{"compound": "ScRh6Ir", "space_group": "P4/mmm", "method": "r2SCAN", "cell volume per atom [A^3/atom]": 14.3}